DFT results

r²SCAN+U+rVV10 predicts that Ti₄F₁₅ (space group #4) has a V/N of 16.7 Å3/atom.
r2SCAN gives AgPdF₆ (space group #2) a bulk modulus K of 36 GPa.